Simulation summary

According to r²SCAN-D4/SMD//B3LYP-D4, the aqueous cleavage of the Ge-H bond of Ge(GeH3)2(OH)-H (a cluster model of germanium) by OH⁻ (3 further explicit waters, etchant at 1 mol/L, an alternative to the lowest path found, associative path) (remark: this method missed its lab check; ωB97M-V's barriers for Ge and SiGe are far above those from measured etch rates) has a free energy of activation ΔG_act (25 °C, max. rise from reactants or any prior minimum) of 91.4 kJ/mol.

At the ωB97M-V/SMD//B3LYP-D4 level, the aqueous cleavage of the Si-H bond of Si(NH2)3-H (a cluster model of hydrogen-rich nitride or polysilazane) by water (3 further explicit waters, in pure water, an alternative to the lowest path found, associative path) (remark: this method missed its lab check) shows a free energy of activation ΔG_act (25 °C, max. rise from reactants or any prior minimum) of 98.2 kJ/mol.

At the LC-ωPBE-D3(BJ)/SMD//B3LYP-D4 level, the aqueous cleavage of the Si-N bond of Si(NHSiH3)(OSiH3)(OH)-NHSiH3 (a cluster model of silicon oxynitride) by HF2⁻ (3 further explicit waters, etchant at 1 mol/L, associative path) (remark: this method missed its lab check; ωB97M-V's Si-N barriers are far below those from measured etch rates) shows a free energy of activation ΔG_act (25 °C, max. rise from reactants or any prior minimum) of 51.0 kJ/mol and a log10 of the reaction rate per bond in 1/s from the Eyring equation at 25 °C with 1 M etchant of 3.9.

At the ωB97M-V/SMD//B3LYP-D4 level, the aqueous cleavage of the Si-N bond of SiCl(OH)2-NHSiH3 (a cluster model of nitride with leftover Cl) by HF (3 additional explicit water molecules, 1 M etchant, associative mechanism) (remark: this method missed its lab check; ωB97M-V's Si-N barriers are far below those from measured etch rates) shows a free energy of activation ΔG_act (25 °C, max. rise from reactants or any prior minimum) of 42.8 kJ/mol, a log10 of the reaction rate per bond in 1/s from the Eyring equation at 25 °C with 1 M etchant of 5.3 and a log10 of the dilute-limit bimolecular TST rate constant per bond in M⁻¹ s⁻¹ at 25 °C of 5.3.

At the ωB97M-V/SMD//B3LYP-D4 level, the aqueous cleavage of the Si-Sb bond of SiH2(OH)-SbH2 (a cluster model of antimony-doped silicon) by OH⁻ (explicit solvation by 3 further H2O, 1 mol dm⁻³ etchant, direct mechanism involving no adduct, as an alternative to the lowest route found) (remark: this method missed its lab check) shows a free energy of activation ΔG_act (25 °C, max. rise from reactants or any prior minimum) of 61.5 kJ/mol.

At the r²SCAN-D4/SMD//B3LYP-D4 level, the aqueous cleavage of the Ge-O bond of GeF3-OGe(OH)3 (a cluster model of GeO2) by HF (3 further explicit waters, etchant at 1 mol/L, associative path) (remark: this method missed its lab check) shows a free energy of activation ΔG_act (25 °C, max. rise from reactants or any prior minimum) of 30.5 kJ/mol and a log10 of the reaction rate per bond in 1/s from the Eyring equation at 25 °C with 1 M etchant of 7.5.

According to LC-ωPBE-D3(BJ)/SMD//B3LYP-D4, Si-Sn bond breaking by H2O in the water-solvated SiH₂(OH)-SnH₃ cluster model of SiGeSn (3 additional explicit water molecules, pure water, direct pathway without an adduct) (remark: this method missed its lab check) has a free energy of activation ΔG_act (25 °C, max. rise from reactants or any prior minimum) of 74.9 kJ/mol and a log₁₀(k_TST/s⁻¹) per bond (pure H₂O, 25 °C) of -0.3.

At the r²SCAN-D4/SMD//B3LYP-D4 level, the aqueous-phase F⁻ attack that cleaves the Si–N bond of the SiN_x model cluster SiF₃-NHSiH₃ (3 additional explicit H₂O, etchant at 1 mol L⁻¹, alternative pathway (associative) rather than the lowest found) (remark: this method missed its lab check; ωB97M-V's Si-N barriers are far below those from measured etch rates) shows a free energy of activation ΔG_act (25 °C, max. rise from reactants or any prior minimum) of 54.1 kJ/mol.

At the ωB97M-V/SMD//B3LYP-D4 level, the aqueous reaction between the HF₂⁻ anion and Si(OH)₃-CH₂SiH₃ (a cluster analogue of SiC or SiCO) that breaks the Si–C linkage (1 further explicit water, etchant at 1 mol/L, associative path) (remark: this method missed its lab check; B3LYP-D4 and ωB97M-V disagree, so the saddle may be misplaced; with so few waters the separated reactants lie too high, so the etchant seems too reactive) shows a free energy of activation ΔG_act (25 °C, max. rise from reactants or any prior minimum) of 135.0 kJ/mol, a log10 of the reaction rate per bond in 1/s from the Eyring equation at 25 °C with 1 M etchant of -10.9 and a log10 of the dilute-limit bimolecular TST rate constant per bond in M⁻¹ s⁻¹ at 25 °C of -10.9.

At the ωB97M-V/SMD//B3LYP-D4 level, Si–Si bond rupture in aqueous medium with HF₂⁻ as the etching species (silicon represented by the cluster Si(SiH₃)₂(OH)–SiH₃) (3 additional explicit water molecules, 1 M etchant, associative mechanism) (remark: this method missed its lab check; rough, as its top isn't a saddle) shows a free energy of activation ΔG_act (25 °C, max. rise from reactants or any prior minimum) of 74.3 kJ/mol, a log10 of the reaction rate per bond in 1/s from the Eyring equation at 25 °C with 1 M etchant of -0.2 and a log10 of the dilute-limit bimolecular TST rate constant per bond in M⁻¹ s⁻¹ at 25 °C of -0.2.

According to ωB97M-V/SMD//B3LYP-D4, the aqueous cleavage of the Si-Si bond of Si(OSiH3)3-SiH3 (a cluster model of silicon under its native oxide) by F⁻ (3 additional explicit water molecules, 1 M etchant, associative mechanism) (remark: this method missed its lab check) has a free energy of activation ΔG_act (25 °C, max. rise from reactants or any prior minimum) of 64.8 kJ/mol, a log10 of the reaction rate per bond in 1/s from the Eyring equation at 25 °C with 1 M etchant of 1.4 and a log10 of the dilute-limit bimolecular TST rate constant per bond in M⁻¹ s⁻¹ at 25 °C of 1.4.

According to PBE0-D3(BJ)/SMD//B3LYP-D4, the aqueous cleavage of the In-O bond of In(OH)2(H2O)-OZn(OH)(H2O)2 (a cluster model of an oxide of In, Ga, Zn or Sn, such as IGZO or ITO) by F⁻ (+3 explicit H₂O, c(etchant) = 1 mol/L, metal first coordinates the entering group, alternative to the most favorable path found) (remark: this method missed its lab check; rough, as a constrained structure stands in for a saddle; the metal has fewer neighbors than in many solids, so may react far more easily than its film; the metal may hold too few waters; ωB97M-V's barriers on metals are below measured ones; forms with a further bridge, which can be much lower, were left out) has a free energy of activation ΔG_act (25 °C, max. rise from reactants or any prior minimum) of 35.9 kJ/mol.

According to PBE0-D3(BJ)/SMD//B3LYP-D4, the hydrolysis of the B–F bond in [B(OH)₂F–F]⁻ by H2O in aqueous solution (3 further explicit waters, in pure water, dissociative path) (remark: this method missed its lab check) has a free energy of activation ΔG_act (25 °C, max. rise from reactants or any prior minimum) of 55.1 kJ/mol and a log₁₀(k_TST/s⁻¹) per bond (pure H₂O, 25 °C) of 3.1.

At the LC-ωPBE-D3(BJ)/SMD//B3LYP-D4 level, the oxidative attack of HOCl on the Si–Si bond of Si(SiH₃)₂(OH)–SiH₃ (a cluster representing silicon) in water (microsolvated by 3 additional waters, 1 mol/L etchant, concerted oxidation) (remark: this method missed its lab check) shows a free energy of activation ΔG_act (25 °C, max. rise from reactants or any prior minimum) of 83.5 kJ/mol and a log10 of the reaction rate per bond in 1/s from the Eyring equation at 25 °C with 1 M etchant of -1.8.

At the ωB97M-V/SMD//B3LYP-D4 level, Si(OH)-Si bond cleavage on model Si(100) (under the dimer of a Si9 cage, H caps, etchant: OH⁻, solvent: water) (3 additional explicit water molecules, 1 M etchant, associative mechanism) (remark: this method missed its lab check) shows a free energy of activation ΔG_act (25 °C, max. rise from reactants or any prior minimum) of 51.8 kJ/mol, a log10 of the reaction rate per bond in 1/s from the Eyring equation at 25 °C with 1 M etchant of 3.7 and a log10 of the dilute-limit bimolecular TST rate constant per bond in M⁻¹ s⁻¹ at 25 °C of 6.8.

At the PBE0-D3(BJ)/SMD//B3LYP-D4 level, the aqueous cleavage of the Ge-O bond of Ge(OH)3-OSiH3 (a cluster model of SiGe's oxide) by two HF (associative alternative to the most favorable pathway found, 1 M etchant as a preformed complex, 3 added explicit waters) (remark: this method missed its lab check) shows a free energy of activation ΔG_act (25 °C, max. rise from reactants or any prior minimum) of 43.2 kJ/mol.